{"compound": "orthorhombic Y2Te3", "space_group": "Fddd", "method": "AMSET without the carriers' screening of phonons (r2SCAN's bands fitted to HSE06's, with spin-orbit coupling)", "Fröhlich scattering fraction for electrons in the impurity-free crystal at 600 K [%]": 97, "best-to-worst-axis S²σ ratio at 600 K from AMSET, at the electron concentration that maximizes the best-axis S²σ": 1.2, "AMSET-calculated best-axis power factor (PF) at 600 K, maximized over electron concentration [μW/(cm K²)]": 15.5, "electrical conductivity σ calculated with AMSET for 10¹⁹ cm⁻³ electron doping at 600 K [S/cm]": 43, "μn from AMSET at 600 K and 10¹⁹ electrons/cm³ [cm2/V·s]": 27}
{"compound": "AgHg2AlSe4", "space_group": "I-42m", "method": "AMSET without the carriers' screening of phonons (r2SCAN's bands fitted to HSE06's, with spin-orbit coupling)", "Fröhlich scattering fraction for electrons in the impurity-free crystal at 600 K [%]": 96, "best-to-worst-axis S²σ ratio at 600 K from AMSET, at the electron concentration that maximizes the best-axis S²σ": 1.1, "AMSET-calculated best-axis power factor (PF) at 600 K, maximized over electron concentration [μW/(cm K²)]": 3.1, "electrical conductivity σ calculated with AMSET for 10¹⁹ cm⁻³ electron doping at 600 K [S/cm]": 187, "μn from AMSET at 600 K and 10¹⁹ electrons/cm³ [cm2/V·s]": 117}
{"compound": "tetragonal La2SrSe4", "space_group": "I-42d", "method": "AMSET without the carriers' screening of phonons (r2SCAN's bands fitted to HSE06's, with spin-orbit coupling)", "Fröhlich scattering fraction for electrons in the impurity-free crystal at 600 K [%]": 99, "best-to-worst-axis S²σ ratio at 600 K from AMSET, at the electron concentration that maximizes the best-axis S²σ": 1.3, "AMSET-calculated best-axis power factor (PF) at 600 K, maximized over electron concentration [μW/(cm K²)]": 12.9, "electrical conductivity σ calculated with AMSET for 10¹⁹ cm⁻³ electron doping at 600 K [S/cm]": 13, "μn from AMSET at 600 K and 10¹⁹ electrons/cm³ [cm2/V·s]": 8}
{"compound": "cubic ZnMg3S4", "space_group": "P-43m", "method": "AMSET without the carriers' screening of phonons (r2SCAN's bands fitted to HSE06's, with spin-orbit coupling)", "Fröhlich scattering fraction for electrons in the impurity-free crystal at 600 K [%]": 95, "best-to-worst-axis S²σ ratio at 600 K from AMSET, at the electron concentration that maximizes the best-axis S²σ": 1.0, "AMSET-calculated best-axis power factor (PF) at 600 K, maximized over electron concentration [μW/(cm K²)]": 2.8, "electrical conductivity σ calculated with AMSET for 10¹⁹ cm⁻³ electron doping at 600 K [S/cm]": 54, "μn from AMSET at 600 K and 10¹⁹ electrons/cm³ [cm2/V·s]": 34}
{"compound": "zinc-blende GaP", "space_group": "F-43m", "method": "AMSET without the carriers' screening of phonons (r2SCAN's bands fitted to HSE06's, with spin-orbit coupling)", "Fröhlich scattering fraction for electrons in the impurity-free crystal at 600 K [%]": 75, "best-to-worst-axis S²σ ratio at 600 K from AMSET, at the electron concentration that maximizes the best-axis S²σ": 1.0, "AMSET-calculated best-axis power factor (PF) at 600 K, maximized over electron concentration [μW/(cm K²)]": 49.6, "electrical conductivity σ calculated with AMSET for 10¹⁹ cm⁻³ electron doping at 600 K [S/cm]": 115, "μn from AMSET at 600 K and 10¹⁹ electrons/cm³ [cm2/V·s]": 72}
{"compound": "chalcopyrite BeSiAs2", "method": "AMSET without the carriers' screening of phonons (r2SCAN's bands fitted to HSE06's, with spin-orbit coupling)", "Fröhlich scattering fraction for electrons in the impurity-free crystal at 600 K [%]": 82, "best-to-worst-axis S²σ ratio at 600 K from AMSET, at the electron concentration that maximizes the best-axis S²σ": 1.3, "AMSET-calculated best-axis power factor (PF) at 600 K, maximized over electron concentration [μW/(cm K²)]": 65.1, "electrical conductivity σ calculated with AMSET for 10¹⁹ cm⁻³ electron doping at 600 K [S/cm]": 183, "μn from AMSET at 600 K and 10¹⁹ electrons/cm³ [cm2/V·s]": 114}
{"compound": "AlS", "space_group": "P63/mmc", "method": "AMSET without the carriers' screening of phonons (r2SCAN's bands fitted to HSE06's, with spin-orbit coupling)", "Fröhlich scattering fraction for electrons in the impurity-free crystal at 600 K [%]": 89, "best-to-worst-axis S²σ ratio at 600 K from AMSET, at the electron concentration that maximizes the best-axis S²σ": 1.3, "AMSET-calculated best-axis power factor (PF) at 600 K, maximized over electron concentration [μW/(cm K²)]": 17.2, "electrical conductivity σ calculated with AMSET for 10¹⁹ cm⁻³ electron doping at 600 K [S/cm]": 39, "μn from AMSET at 600 K and 10¹⁹ electrons/cm³ [cm2/V·s]": 24}
{"compound": "K4ZnF6", "space_group": "R-3c", "method": "AMSET without the carriers' screening of phonons (r2SCAN's bands fitted to HSE06's, with spin-orbit coupling)", "Fröhlich scattering fraction for electrons in the impurity-free crystal at 600 K [%]": 99, "best-to-worst-axis S²σ ratio at 600 K from AMSET, at the electron concentration that maximizes the best-axis S²σ": 1.0, "AMSET-calculated best-axis power factor (PF) at 600 K, maximized over electron concentration [μW/(cm K²)]": 0.9, "electrical conductivity σ calculated with AMSET for 10¹⁹ cm⁻³ electron doping at 600 K [S/cm]": 6, "μn from AMSET at 600 K and 10¹⁹ electrons/cm³ [cm2/V·s]": 3}
{"compound": "tetragonal AlGaCu2S4", "space_group": "I-4", "method": "AMSET without the carriers' screening of phonons (r2SCAN's bands fitted to HSE06's, with spin-orbit coupling)", "Fröhlich scattering fraction for electrons in the impurity-free crystal at 600 K [%]": 93, "best-to-worst-axis S²σ ratio at 600 K from AMSET, at the electron concentration that maximizes the best-axis S²σ": 1.1, "AMSET-calculated best-axis power factor (PF) at 600 K, maximized over electron concentration [μW/(cm K²)]": 5.8, "electrical conductivity σ calculated with AMSET for 10¹⁹ cm⁻³ electron doping at 600 K [S/cm]": 126, "μn from AMSET at 600 K and 10¹⁹ electrons/cm³ [cm2/V·s]": 79}
{"compound": "monoclinic Ba2GeP2", "space_group": "P2_1/c", "method": "AMSET without the carriers' screening of phonons (r2SCAN's bands fitted to HSE06's, with spin-orbit coupling)", "Fröhlich scattering fraction for electrons in the impurity-free crystal at 600 K [%]": 95, "best-to-worst-axis S²σ ratio at 600 K from AMSET, at the electron concentration that maximizes the best-axis S²σ": 10.8, "AMSET-calculated best-axis power factor (PF) at 600 K, maximized over electron concentration [μW/(cm K²)]": 15.8, "electrical conductivity σ calculated with AMSET for 10¹⁹ cm⁻³ electron doping at 600 K [S/cm]": 22, "μn from AMSET at 600 K and 10¹⁹ electrons/cm³ [cm2/V·s]": 14}
{"compound": "rhombohedral Bi3YTe6", "space_group": "R3m", "method": "AMSET without the carriers' screening of phonons (r2SCAN's bands fitted to HSE06's, with spin-orbit coupling)", "Fröhlich scattering fraction for electrons in the impurity-free crystal at 600 K [%]": 91, "best-to-worst-axis S²σ ratio at 600 K from AMSET, at the electron concentration that maximizes the best-axis S²σ": 25.0, "AMSET-calculated best-axis power factor (PF) at 600 K, maximized over electron concentration [μW/(cm K²)]": 16.5, "electrical conductivity σ calculated with AMSET for 10¹⁹ cm⁻³ electron doping at 600 K [S/cm]": 121, "μn from AMSET at 600 K and 10¹⁹ electrons/cm³ [cm2/V·s]": 52}
{"compound": "tetragonal Zn2AgBO4", "space_group": "I-42m", "method": "AMSET without the carriers' screening of phonons (r2SCAN's bands fitted to HSE06's, with spin-orbit coupling)", "Fröhlich scattering fraction for electrons in the impurity-free crystal at 600 K [%]": 96, "best-to-worst-axis S²σ ratio at 600 K from AMSET, at the electron concentration that maximizes the best-axis S²σ": 1.1, "AMSET-calculated best-axis power factor (PF) at 600 K, maximized over electron concentration [μW/(cm K²)]": 2.4, "electrical conductivity σ calculated with AMSET for 10¹⁹ cm⁻³ electron doping at 600 K [S/cm]": 36, "μn from AMSET at 600 K and 10¹⁹ electrons/cm³ [cm2/V·s]": 23}
{"compound": "monoclinic SrP2", "space_group": "P2_1/c", "method": "AMSET without the carriers' screening of phonons (r2SCAN's bands fitted to HSE06's, with spin-orbit coupling)", "Fröhlich scattering fraction for electrons in the impurity-free crystal at 600 K [%]": 98, "best-to-worst-axis S²σ ratio at 600 K from AMSET, at the electron concentration that maximizes the best-axis S²σ": 1.9, "AMSET-calculated best-axis power factor (PF) at 600 K, maximized over electron concentration [μW/(cm K²)]": 6.0, "electrical conductivity σ calculated with AMSET for 10¹⁹ cm⁻³ electron doping at 600 K [S/cm]": 24, "μn from AMSET at 600 K and 10¹⁹ electrons/cm³ [cm2/V·s]": 15}
{"compound": "Ba3In2P4", "space_group": "C2/c", "method": "AMSET without the carriers' screening of phonons (r2SCAN's bands fitted to HSE06's, with spin-orbit coupling)", "Fröhlich scattering fraction for electrons in the impurity-free crystal at 600 K [%]": 97, "best-to-worst-axis S²σ ratio at 600 K from AMSET, at the electron concentration that maximizes the best-axis S²σ": 1.6, "AMSET-calculated best-axis power factor (PF) at 600 K, maximized over electron concentration [μW/(cm K²)]": 10.4, "electrical conductivity σ calculated with AMSET for 10¹⁹ cm⁻³ electron doping at 600 K [S/cm]": 11, "μn from AMSET at 600 K and 10¹⁹ electrons/cm³ [cm2/V·s]": 7}
{"compound": "tetragonal MgAg2SiTe4", "space_group": "I-42m", "method": "AMSET without the carriers' screening of phonons (r2SCAN's bands fitted to HSE06's, with spin-orbit coupling)", "Fröhlich scattering fraction for electrons in the impurity-free crystal at 600 K [%]": 90, "best-to-worst-axis S²σ ratio at 600 K from AMSET, at the electron concentration that maximizes the best-axis S²σ": 2.7, "AMSET-calculated best-axis power factor (PF) at 600 K, maximized over electron concentration [μW/(cm K²)]": 10.9, "electrical conductivity σ calculated with AMSET for 10¹⁹ cm⁻³ electron doping at 600 K [S/cm]": 120, "μn from AMSET at 600 K and 10¹⁹ electrons/cm³ [cm2/V·s]": 75}
{"compound": "beta-KSiH3", "method": "AMSET without the carriers' screening of phonons (r2SCAN's bands fitted to HSE06's, with spin-orbit coupling)", "Fröhlich scattering fraction for electrons in the impurity-free crystal at 600 K [%]": 97, "best-to-worst-axis S²σ ratio at 600 K from AMSET, at the electron concentration that maximizes the best-axis S²σ": 1.7, "AMSET-calculated best-axis power factor (PF) at 600 K, maximized over electron concentration [μW/(cm K²)]": 5.9, "electrical conductivity σ calculated with AMSET for 10¹⁹ cm⁻³ electron doping at 600 K [S/cm]": 5, "μn from AMSET at 600 K and 10¹⁹ electrons/cm³ [cm2/V·s]": 3}
{"compound": "BaP4Te2", "space_group": "Pnma", "method": "AMSET without the carriers' screening of phonons (r2SCAN's bands fitted to HSE06's, with spin-orbit coupling)", "Fröhlich scattering fraction for electrons in the impurity-free crystal at 600 K [%]": 96, "best-to-worst-axis S²σ ratio at 600 K from AMSET, at the electron concentration that maximizes the best-axis S²σ": 2.8, "AMSET-calculated best-axis power factor (PF) at 600 K, maximized over electron concentration [μW/(cm K²)]": 5.7, "electrical conductivity σ calculated with AMSET for 10¹⁹ cm⁻³ electron doping at 600 K [S/cm]": 20, "μn from AMSET at 600 K and 10¹⁹ electrons/cm³ [cm2/V·s]": 13}
{"compound": "tetragonal Sn2CdMgP4", "space_group": "I-4", "method": "AMSET without the carriers' screening of phonons (r2SCAN's bands fitted to HSE06's, with spin-orbit coupling)", "Fröhlich scattering fraction for electrons in the impurity-free crystal at 600 K [%]": 95, "best-to-worst-axis S²σ ratio at 600 K from AMSET, at the electron concentration that maximizes the best-axis S²σ": 1.3, "AMSET-calculated best-axis power factor (PF) at 600 K, maximized over electron concentration [μW/(cm K²)]": 8.7, "electrical conductivity σ calculated with AMSET for 10¹⁹ cm⁻³ electron doping at 600 K [S/cm]": 354, "μn from AMSET at 600 K and 10¹⁹ electrons/cm³ [cm2/V·s]": 221}
{"compound": "BiCuTe2", "space_group": "Pnma", "method": "AMSET without the carriers' screening of phonons (r2SCAN's bands fitted to HSE06's, with spin-orbit coupling)", "Fröhlich scattering fraction for electrons in the impurity-free crystal at 600 K [%]": 87, "best-to-worst-axis S²σ ratio at 600 K from AMSET, at the electron concentration that maximizes the best-axis S²σ": 9.0, "AMSET-calculated best-axis power factor (PF) at 600 K, maximized over electron concentration [μW/(cm K²)]": 56.1, "electrical conductivity σ calculated with AMSET for 10¹⁹ cm⁻³ electron doping at 600 K [S/cm]": 37, "μn from AMSET at 600 K and 10¹⁹ electrons/cm³ [cm2/V·s]": 21}
{"compound": "Ga2TeSe2", "space_group": "I41md", "method": "AMSET without the carriers' screening of phonons (r2SCAN's bands fitted to HSE06's, with spin-orbit coupling)", "Fröhlich scattering fraction for electrons in the impurity-free crystal at 600 K [%]": 97, "best-to-worst-axis S²σ ratio at 600 K from AMSET, at the electron concentration that maximizes the best-axis S²σ": 1.0, "AMSET-calculated best-axis power factor (PF) at 600 K, maximized over electron concentration [μW/(cm K²)]": 18.4, "electrical conductivity σ calculated with AMSET for 10¹⁹ cm⁻³ electron doping at 600 K [S/cm]": 46, "μn from AMSET at 600 K and 10¹⁹ electrons/cm³ [cm2/V·s]": 29}
{"compound": "chalcostibite CuSbS2", "space_group": "Pnma", "method": "AMSET without the carriers' screening of phonons (r2SCAN's bands fitted to HSE06's, with spin-orbit coupling)", "Fröhlich scattering fraction for electrons in the impurity-free crystal at 600 K [%]": 84, "best-to-worst-axis S²σ ratio at 600 K from AMSET, at the electron concentration that maximizes the best-axis S²σ": 8.9, "AMSET-calculated best-axis power factor (PF) at 600 K, maximized over electron concentration [μW/(cm K²)]": 51.5, "electrical conductivity σ calculated with AMSET for 10¹⁹ cm⁻³ electron doping at 600 K [S/cm]": 26, "μn from AMSET at 600 K and 10¹⁹ electrons/cm³ [cm2/V·s]": 17}
{"compound": "ZnBe2S3", "space_group": "Fdd2", "method": "AMSET without the carriers' screening of phonons (r2SCAN's bands fitted to HSE06's, with spin-orbit coupling)", "Fröhlich scattering fraction for electrons in the impurity-free crystal at 600 K [%]": 97, "best-to-worst-axis S²σ ratio at 600 K from AMSET, at the electron concentration that maximizes the best-axis S²σ": 1.2, "AMSET-calculated best-axis power factor (PF) at 600 K, maximized over electron concentration [μW/(cm K²)]": 14.7, "electrical conductivity σ calculated with AMSET for 10¹⁹ cm⁻³ electron doping at 600 K [S/cm]": 50, "μn from AMSET at 600 K and 10¹⁹ electrons/cm³ [cm2/V·s]": 31}
{"compound": "cerussite (PbCO3)", "space_group": "Pnma", "method": "AMSET without the carriers' screening of phonons (r2SCAN's bands fitted to HSE06's, with spin-orbit coupling)", "Fröhlich scattering fraction for electrons in the impurity-free crystal at 600 K [%]": 99, "best-to-worst-axis S²σ ratio at 600 K from AMSET, at the electron concentration that maximizes the best-axis S²σ": 1.9, "AMSET-calculated best-axis power factor (PF) at 600 K, maximized over electron concentration [μW/(cm K²)]": 1.2, "electrical conductivity σ calculated with AMSET for 10¹⁹ cm⁻³ electron doping at 600 K [S/cm]": 4, "μn from AMSET at 600 K and 10¹⁹ electrons/cm³ [cm2/V·s]": 3}
{"compound": "rhombohedral AlCdSbTe", "space_group": "R3m", "system": "temperature: 600, bands: hse06, carriers: electrons, doping: 19", "method": "AMSET without the carriers' screening of phonons (r2SCAN's bands fitted to HSE06's, with spin-orbit coupling)", "Fröhlich scattering fraction for electrons in the impurity-free crystal at 600 K [%]": 91, "inverse electron lifetime due to polar phonons in the impurity-free crystal at 600 K [per ps]": 29.1, "electrical conductivity σ calculated with AMSET for 10¹⁹ cm⁻³ electron doping at 600 K [S/cm]": 352, "AMSET-predicted Seebeck coefficient α at 600 K for 10¹⁹ cm⁻³ electron doping [uV/K]": -164}
{"compound": "Cu2WSe4", "space_group": "I-42m", "method": "AMSET without the carriers' screening of phonons (r2SCAN's bands fitted to HSE06's, with spin-orbit coupling)", "Fröhlich scattering fraction for electrons in the impurity-free crystal at 600 K [%]": 75, "best-to-worst-axis S²σ ratio at 600 K from AMSET, at the electron concentration that maximizes the best-axis S²σ": 1.5, "AMSET-calculated best-axis power factor (PF) at 600 K, maximized over electron concentration [μW/(cm K²)]": 16.4, "electrical conductivity σ calculated with AMSET for 10¹⁹ cm⁻³ electron doping at 600 K [S/cm]": 9, "μn from AMSET at 600 K and 10¹⁹ electrons/cm³ [cm2/V·s]": 6}
{"compound": "hexagonal Na3Sb", "space_group": "P6_3/mmc", "method": "AMSET without the carriers' screening of phonons (r2SCAN's bands fitted to HSE06's, with spin-orbit coupling)", "Fröhlich scattering fraction for electrons in the impurity-free crystal at 600 K [%]": 99, "best-to-worst-axis S²σ ratio at 600 K from AMSET, at the electron concentration that maximizes the best-axis S²σ": 1.3, "AMSET-calculated best-axis power factor (PF) at 600 K, maximized over electron concentration [μW/(cm K²)]": 3.7, "electrical conductivity σ calculated with AMSET for 10¹⁹ cm⁻³ electron doping at 600 K [S/cm]": 147, "μn from AMSET at 600 K and 10¹⁹ electrons/cm³ [cm2/V·s]": 92}
{"compound": "orthorhombic ZnAs", "method": "AMSET without the carriers' screening of phonons (r2SCAN's bands fitted to HSE06's, with spin-orbit coupling)", "Fröhlich scattering fraction for electrons in the impurity-free crystal at 600 K [%]": 92, "best-to-worst-axis S²σ ratio at 600 K from AMSET, at the electron concentration that maximizes the best-axis S²σ": 1.5, "AMSET-calculated best-axis power factor (PF) at 600 K, maximized over electron concentration [μW/(cm K²)]": 59.0, "electrical conductivity σ calculated with AMSET for 10¹⁹ cm⁻³ electron doping at 600 K [S/cm]": 242, "μn from AMSET at 600 K and 10¹⁹ electrons/cm³ [cm2/V·s]": 151}
{"compound": "monoclinic ThK2S3", "space_group": "C2/m", "method": "AMSET without the carriers' screening of phonons (r2SCAN's bands fitted to HSE06's, with spin-orbit coupling)", "Fröhlich scattering fraction for electrons in the impurity-free crystal at 600 K [%]": 98, "best-to-worst-axis S²σ ratio at 600 K from AMSET, at the electron concentration that maximizes the best-axis S²σ": 1.3, "AMSET-calculated best-axis power factor (PF) at 600 K, maximized over electron concentration [μW/(cm K²)]": 4.1, "electrical conductivity σ calculated with AMSET for 10¹⁹ cm⁻³ electron doping at 600 K [S/cm]": 5, "μn from AMSET at 600 K and 10¹⁹ electrons/cm³ [cm2/V·s]": 3}
{"compound": "trigonal Na2SO3", "space_group": "P-3", "method": "AMSET without the carriers' screening of phonons (r2SCAN's bands fitted to HSE06's, with spin-orbit coupling)", "Fröhlich scattering fraction for electrons in the impurity-free crystal at 600 K [%]": 99, "best-to-worst-axis S²σ ratio at 600 K from AMSET, at the electron concentration that maximizes the best-axis S²σ": 1.1, "AMSET-calculated best-axis power factor (PF) at 600 K, maximized over electron concentration [μW/(cm K²)]": 1.7, "electrical conductivity σ calculated with AMSET for 10¹⁹ cm⁻³ electron doping at 600 K [S/cm]": 2, "μn from AMSET at 600 K and 10¹⁹ electrons/cm³ [cm2/V·s]": 1}
{"compound": "rhombohedral Bi2TeS2", "space_group": "R-3m", "method": "AMSET without the carriers' screening of phonons (r2SCAN's bands fitted to HSE06's, with spin-orbit coupling)", "Fröhlich scattering fraction for electrons in the impurity-free crystal at 600 K [%]": 97, "best-to-worst-axis S²σ ratio at 600 K from AMSET, at the electron concentration that maximizes the best-axis S²σ": 15.2, "AMSET-calculated best-axis power factor (PF) at 600 K, maximized over electron concentration [μW/(cm K²)]": 6.6, "electrical conductivity σ calculated with AMSET for 10¹⁹ cm⁻³ electron doping at 600 K [S/cm]": 136, "μn from AMSET at 600 K and 10¹⁹ electrons/cm³ [cm2/V·s]": 85}
{"compound": "BaLaCuS3", "space_group": "Pnma", "method": "AMSET without the carriers' screening of phonons (r2SCAN's bands fitted to HSE06's, with spin-orbit coupling)", "Fröhlich scattering fraction for electrons in the impurity-free crystal at 600 K [%]": 99, "best-to-worst-axis S²σ ratio at 600 K from AMSET, at the electron concentration that maximizes the best-axis S²σ": 2.1, "AMSET-calculated best-axis power factor (PF) at 600 K, maximized over electron concentration [μW/(cm K²)]": 5.0, "electrical conductivity σ calculated with AMSET for 10¹⁹ cm⁻³ electron doping at 600 K [S/cm]": 11, "μn from AMSET at 600 K and 10¹⁹ electrons/cm³ [cm2/V·s]": 7}
{"compound": "rhombohedral InSc3Se6", "space_group": "R3", "method": "AMSET without the carriers' screening of phonons (r2SCAN's bands fitted to HSE06's, with spin-orbit coupling)", "Fröhlich scattering fraction for electrons in the impurity-free crystal at 600 K [%]": 99, "best-to-worst-axis S²σ ratio at 600 K from AMSET, at the electron concentration that maximizes the best-axis S²σ": 3.4, "AMSET-calculated best-axis power factor (PF) at 600 K, maximized over electron concentration [μW/(cm K²)]": 14.4, "electrical conductivity σ calculated with AMSET for 10¹⁹ cm⁻³ electron doping at 600 K [S/cm]": 9, "μn from AMSET at 600 K and 10¹⁹ electrons/cm³ [cm2/V·s]": 6}